{"formula": "monoclinic Ag2GeSbTe4", "sg": "P2/m", "xc": "r²SCAN+rVV10", "electronic DOS at the Fermi energy [per eV per atom]": 0.27}
{"formula": "Pu2HBr3", "sg": "C2/m", "xc": "r²SCAN+U", "ħω_p [eV]": 0.26, "root-mean-square Fermi velocity [×10⁵ m/s]": 0.30, "interconnect figure of merit ρλ [×10⁻¹⁶ Ω m²]": 247, "minimum plasma frequency [eV]": 0.14, "plasma frequency along the direction where it is highest [eV]": 0.38, "resistivity × MFP along the best axis [×10⁻¹⁶ Ω m²]": 124}
{"formula": "monoclinic Zr2AlSn", "sg": "P2_1/m", "xc": "r2SCAN meta-GGA", "elastic constant C44 [GPa]": 110, "elastic constant C55 [GPa]": 44.8, "elastic constant C66 [GPa]": 48.1, "elastic constant C15 [GPa]": -21.2, "elastic constant C25 [GPa]": 12.8, "elastic constant C35 [GPa]": -12.6}
{"formula": "tetragonal Cd2GeSiAs4", "sg": "I-4", "xc": "r²SCAN+rVV10 shifted to the HSE06 gap", "n⊥c (λ = 589 nm)": 4.33, "RI at 589 nm (along c)": 4.48}
{"formula": "monoclinic Cu3SnP7", "sg": "P2_1/m", "xc": "r2SCAN meta-GGA", "effective electron mass in the b direction [m_e]": 0.22, "electron effective mass at 14° from the c axis [m_e]": 0.26, "conduction-band effective mass 14° off the bc-plane normal [m_e]": 1.2}
{"formula": "monoclinic NaTlLaCl5", "sg": "C2/c", "xc": "r²SCAN+rVV10", "nearest-neighbour bond length d(Na–Cl) [Å]": 2.62, "nearest-neighbour bond length d(La–Cl) [Å]": 2.76, "nearest-neighbour bond length d(Tl–Cl) [Å]": 3.09}
{"formula": "LaIrIn2", "sg": "Cmcm", "xc": "r2SCAN meta-GGA", "real part ε1 of the complex permittivity for 633 nm light": 4.9, "ε2 at 633 nm": 19}
{"formula": "Pu(OH)2Br", "sg": "P21/m", "xc": "r²SCAN+U", "main component Vzz of the EFG tensor at Br [×10²¹ V/m²]": 6.96, "Br-site field-gradient asymmetry parameter": 0.51, "magnitude of the Br quadrupole coupling constant [MHz]": 51.9, "highest zero-field quadrupole resonance frequency of the Br nuclei [MHz]": 27.1}
{"formula": "tetragonal ZrPd2Pt5", "sg": "I4/mmm", "xc": "r2SCAN meta-GGA", "PDOS(EF) of zirconium 4d orbitals per eV per atom of Zr": 0.17, "PDOS(EF) of palladium 4d orbitals per eV per atom of Pd": 1.16, "PDOS(EF) of platinum 5d orbitals per eV per atom of Pt": 1.11}
{"formula": "rhombohedral Li2AgPuCl6", "sg": "R3", "xc": "r²SCAN+U", "nearest-neighbour bond length d(Li–Cl) [Å]": 2.48, "nearest-neighbour bond length d(Ag–Cl) [Å]": 2.66, "nearest-neighbour bond length d(Pu–Cl) [Å]": 2.72}
{"formula": "orthorhombic Sr2Ca3Mg3", "sg": "Immm", "xc": "r2SCAN meta-GGA", "average volume per atom [Å3/atom]": 37.1}
{"formula": "tetragonal CaGa6", "sg": "P4/mmm", "xc": "r2SCAN meta-GGA", "optical reflectivity R at 450 nm [%]": 64, "optical reflectivity R at 550 nm [%]": 65, "optical reflectivity R at 633 nm [%]": 65, "optical reflectivity R at 650 nm [%]": 64}
{"formula": "perovskite cesium calcium hydride", "xc": "r²SCAN shifted to the HSE06 gap", "refractive index in the long-wavelength limit": 1.75, "ion-clamped dielectric constant": 3.08, "refractive index at 589 nm": 1.80, "Abbe number": 23, "direct absorption onset at α = 1 μm⁻¹ [eV]": 4.31, "calculated onset energy in excess of the band gap Eg [eV]": 0.00}
{"formula": "triclinic K2BiAuCl6", "sg": "P1", "xc": "r²SCAN+rVV10", "band center ε_5d − E_VBM of occupied Au states [eV]": -1.68, "n(Cl 3p) per atom summed over filled states": 5.5, "band center ε_3p − E_VBM of occupied Cl states [eV]": -2.10}
{"formula": "orthorhombic Sr2AgNpS5", "sg": "Cmc2_1", "xc": "r²SCAN shifted to the HSE06 gap", "calculated onset energy in excess of the band gap Eg [eV]": 0.16, "direct absorption onset at α = 10 μm⁻¹ [eV]": 1.20, "direct-transition absorption coefficient α(589 nm) [per μm]": 17, "limiting efficiency of a 0.5-micrometre-thick solar cell based on the direct absorption spectrum [%]": 24.4}
{"formula": "monoclinic Ba6RhAu3", "sg": "P2_1/c", "xc": "r2SCAN meta-GGA", "electronic DOS at the Fermi energy [per eV per atom]": 0.65}